First-principles data

r2SCAN predicts that monoclinic CoGe (at 300 K) has a frequency at 50% cumulative lattice thermal conductivity for 100 nm grains of 85 cm-1 and a frequency at 90% cumulative lattice thermal conductivity for 100 nm grains of 216 cm-1.

r2SCAN predicts that tetragonal ZnMgS2 in I-42d, tetragonal (at 600 K) has a frequency at 50% cumulative lattice thermal conductivity for 100 nm grains of 66 cm-1 and a frequency at 90% cumulative lattice thermal conductivity for 100 nm grains of 151 cm-1.

r2SCAN gives NiSiTe in Pca21 (at 300 K) a frequency at 50% cumulative lattice thermal conductivity for 100 nm grains of 74 cm-1 and a frequency at 90% cumulative lattice thermal conductivity for 100 nm grains of 150 cm-1.

r2SCAN gives cubic ZrOS (at 600 K) a frequency at 50% cumulative lattice thermal conductivity for 100 nm grains of 91 cm-1 and a frequency at 90% cumulative lattice thermal conductivity for 100 nm grains of 219 cm-1.

r2SCAN predicts that rhombohedral RhDySr3O6 in R-3c, rhombohedral (at 300 K) has a frequency at 50% cumulative lattice thermal conductivity for 100 nm grains of 81 cm-1 and a frequency at 90% cumulative lattice thermal conductivity for 100 nm grains of 197 cm-1.

r2SCAN gives orthorhombic AuLi3S2 in Ibam, orthorhombic (at 300 K) a frequency at 50% cumulative lattice thermal conductivity for 100 nm grains of 44 cm-1 and a frequency at 90% cumulative lattice thermal conductivity for 100 nm grains of 199 cm-1.

r2SCAN+rVV10 gives SrCa2Sb2 in P-3m1 (at 300 K) a frequency at 50% cumulative lattice thermal conductivity for 100 nm grains of 57 cm-1 and a frequency at 90% cumulative lattice thermal conductivity for 100 nm grains of 89 cm-1.

r2SCAN gives tetragonal ScAgBa2O4 in P4/mmm, tetragonal (at 300 K) a frequency at 50% cumulative lattice thermal conductivity for 100 nm grains of 103 cm-1 and a frequency at 90% cumulative lattice thermal conductivity for 100 nm grains of 357 cm-1.

r2SCAN gives orthorhombic EuNaAsS4 in Ama2, orthorhombic (at 300 K) a frequency at 50% cumulative lattice thermal conductivity for 100 nm grains of 32 cm-1 and a frequency at 90% cumulative lattice thermal conductivity for 100 nm grains of 98 cm-1.

r2SCAN predicts that hexagonal Li8GeO6 in P63cm, hexagonal (at 300 K) has a frequency at 50% cumulative lattice thermal conductivity for 100 nm grains of 98 cm-1 and a frequency at 90% cumulative lattice thermal conductivity for 100 nm grains of 216 cm-1.

r2SCAN+rVV10 predicts that MoTeS in R3m (at 300 K) has a frequency at 50% cumulative lattice thermal conductivity for 100 nm grains of 83 cm-1 and a frequency at 90% cumulative lattice thermal conductivity for 100 nm grains of 142 cm-1.

r2SCAN+U gives hexagonal Fe2Cs3F9 in P63/mmc, hexagonal (at 300 K) a frequency at 50% cumulative lattice thermal conductivity for 100 nm grains of 40 cm-1 and a frequency at 90% cumulative lattice thermal conductivity for 100 nm grains of 244 cm-1.

r2SCAN+rVV10 predicts that rhombohedral VCr3GaTe8 in R3m, rhombohedral (at 600 K) has a frequency at 50% cumulative lattice thermal conductivity for 100 nm grains of 36 cm-1 and a frequency at 90% cumulative lattice thermal conductivity for 100 nm grains of 81 cm-1.

r2SCAN+rVV10 predicts that tetragonal AlZn2CuTe4 in I-42m, tetragonal (at 600 K) has a frequency at 50% cumulative lattice thermal conductivity for 100 nm grains of 43 cm-1 and a frequency at 90% cumulative lattice thermal conductivity for 100 nm grains of 94 cm-1.

r2SCAN gives orthorhombic TaGaZn2N4 in Pmn21, orthorhombic (at 300 K) a frequency at 50% cumulative lattice thermal conductivity for 100 nm grains of 95 cm-1 and a frequency at 90% cumulative lattice thermal conductivity for 100 nm grains of 173 cm-1.

r2SCAN predicts that half-Heusler ZrIrAs in F-43m (at 600 K) has a frequency at 50% cumulative lattice thermal conductivity for 100 nm grains of 85 cm-1 and a frequency at 90% cumulative lattice thermal conductivity for 100 nm grains of 168 cm-1.

r2SCAN+rVV10 gives orthorhombic AlInBa2Te5 in Cmc21, orthorhombic (at 300 K) a frequency at 50% cumulative lattice thermal conductivity for 100 nm grains of 37 cm-1 and a frequency at 90% cumulative lattice thermal conductivity for 100 nm grains of 114 cm-1.

r2SCAN predicts that 6H-ZnBa3Sb2O9 (at 300 K) has a frequency at 50% cumulative lattice thermal conductivity for 100 nm grains of 81 cm-1 and a frequency at 90% cumulative lattice thermal conductivity for 100 nm grains of 361 cm-1.

r2SCAN predicts that trigonal ZnO in P3m1, trigonal (at 300 K) has a frequency at 50% cumulative lattice thermal conductivity for 100 nm grains of 105 cm-1 and a frequency at 90% cumulative lattice thermal conductivity for 100 nm grains of 201 cm-1.

r2SCAN gives tetragonal AlCo2Nb2Sb in I-42d, tetragonal (at 600 K) a frequency at 50% cumulative lattice thermal conductivity for 100 nm grains of 99 cm-1 and a frequency at 90% cumulative lattice thermal conductivity for 100 nm grains of 190 cm-1.

r2SCAN+rVV10 predicts that orthorhombic MgBa2S3 in Pnma, orthorhombic (at 600 K) has a frequency at 50% cumulative lattice thermal conductivity for 100 nm grains of 46 cm-1 and a frequency at 90% cumulative lattice thermal conductivity for 100 nm grains of 158 cm-1.

r2SCAN+rVV10 gives Mo2TeSeS2 in P3m1 (at 300 K) a frequency at 50% cumulative lattice thermal conductivity for 100 nm grains of 102 cm-1 and a frequency at 90% cumulative lattice thermal conductivity for 100 nm grains of 163 cm-1.

r2SCAN predicts that trigonal BaSnP2O8 in P-3, trigonal (at 300 K) has a frequency at 50% cumulative lattice thermal conductivity for 100 nm grains of 73 cm-1 and a frequency at 90% cumulative lattice thermal conductivity for 100 nm grains of 271 cm-1.

r2SCAN+U gives orthorhombic NiB4O7 in Cmcm, orthorhombic (at 300 K) a frequency at 50% cumulative lattice thermal conductivity for 100 nm grains of 157 cm-1 and a frequency at 90% cumulative lattice thermal conductivity for 100 nm grains of 463 cm-1.